Computed values

C vacancy near the interface of nitrided SiO2 on the polar faces of 4H-SiC, 3.2 Å into the 4H-SiC from interface 2, the C face, (000-1), of 4H-SiC against nitrided SiO2, at a site bonded to 4 Si; r2SCAN (remark: one site in one model; one charge is only metastable; includes a wider rearrangement of the stack; involves a charge that breaks a bond of the interface's own; the same calculation in HSE06 missed its lab check); transition level above valence band of 4H-SiC (-1/-2): 2.74 eV